Calculated properties

Q: What does GGA-PBEsol give for AlF6KSn (P1)?
A: The energy of formation is -2.98 eV per atom.